Calculated properties

CuSbSe2 in R-3m by PBE -> density of states within about 0.2 eV of the Fermi energy 0.237 states/eV per atom, Fermi-surface average of vF 6.288 10⁵ m/s
rock-salt lanthanum monoantimonide in #225, under 1 GPa by r2SCAN (remark: doubtful) -> density of states within about 0.2 eV of the Fermi energy 0.081 states/eV per atom